Computed values

BaZn2(PO4)2 [R-3] by r²SCAN shifted to the HSE06 gap -> onset of direct absorption at 1 per μm 7.22 eV, theoretical onset above band gap 1.09 eV, onset of direct absorption at 10 per μm 7.84 eV, direct absorption at 589 nm 0.00 per μm, efficiency of an ideal solar cell 0.5 μm thick by direct absorption 0.0 %
FeGe4P4 [P1] by r²SCAN shifted to the HSE06 gap -> refractive index at long wavelengths 3.78, electronic permittivity 14.3, refractive index at 589 nm 4.55, birefringence at long wavelengths 0.207, birefringence at 589 nm 0.354, onset of direct absorption at 1 per μm 1.96 eV
Sn4Zr3Sb2 [#5] by r2SCAN meta-GGA -> states at the Fermi level 0.33 per eV per atom
Hg3SiSe2F6 [#164] by r²SCAN+rVV10 -> nearest neighbours (Si–F) 1.70 Å, nearest neighbours (Hg–Se) 2.48 Å